Within DFT (LDA), Ni incorporated on the Co sublattice in skutterudite CoSb3 (doped with 25% nickel) (remark: doubtful) is found to have a net spin moment of the cell of 0.000 μB and a largest spin moment on one atom of 0.000 μB.

β-Al2TiO5 (Cmcm, #63) was studied in DFT (r2SCAN), where its hole mass (harmonic mean over directions) equals 1.054 m_e, its shear modulus (Hill average) equals 104.8 GPa, its Young's modulus (Hill average) equals 268.2 GPa, its Poisson's ratio (Hill average) equals 0.280, its longitudinal speed of sound in a polycrystal equals 9.596 km/s and its transverse speed of sound in a polycrystal equals 5.308 km/s. When it is measured, the Young's modulus is 13 GPa and the Poisson's ratio is 0.2.

Within DFT-PBEsol, the (11-20) face of trigonal EuZn2P2 (P-3m1, #164) (t_film = 4.0 Å) is found to have an ionization potential of 3.36 eV.

Sn substituting for As (next to 2 Ge and 1 Si) in a sheet of Ge3Si3P4As2 (1 in 6) was studied in DFT-PBE (remark: doubtful), where its work function equals 5.00 eV.

The (100) face of orthorhombic Co2CSe (Pmn21, #31) (t_film = 5.6 Å) was studied in PW91 (remark: doubtful: it includes the strain energy of another functional's geometry), where its surface energy equals 0.79 J/m².

Within DFT-PBE, the (100) face of tetragonal PtHgPb4 (I422, #97) (t_film = 11.3 Å) is found to have a density of states within about 0.2 eV of the Fermi level of 0.550 states/eV per atom.

Within rev-vdW-DF2, As incorporated on the Te sublattice (site 1 of 3) in trigonal WMoSTe3 (P3m1, #156) (sublattice concentration 1/12) is found to have a computed widest gap near the Fermi level of 0.211 eV and a computed gap between filled and empty levels of 0.000 eV.

A 2D slab of monoclinic ordered SnS0.5Se1.5 (Pm, #6) (1 monolayer) was studied in HSE06@PBE, where its computed band gap equals 1.42 eV.

Within DFT-PBEsol, the neutral P vacancy (site 1 of 2) in tetragonal ordered AlP0.6Sb0.4 (I-4m2, #119) (calculated in a cell of 30 atoms) is found to have a mean outward shift of the defect site's first shell of neighbours of -0.273 Å and a largest shift of a host atom of 0.441 Å.

Within PBE+D3(BJ), a 2D slab of monoclinic W3MoSTe7 (Pm, #6) (2 ML) is found to have a mean distance to the nearest neighbour of 2.678 Å, a height between the outermost atoms of 24.01 Å and a mean spacing of the layers of 13.41 Å.

Within SevenNet-l3i5+D3(BJ) (machine-learned potential), neutral C on the Si site (site 1 of 3) in trigonal Si6GeC5 (P31m, #157) (36-atom supercell, elemental reference states) is found to have a defect formation energy of 3.69 eV.

Within HSE06@PBE, the (100) face of orthorhombic Ga4AlPAs4 (Imm2, #44) (t_film = 4.0 Å) is found to have a computed smallest direct gap of 2.408 eV.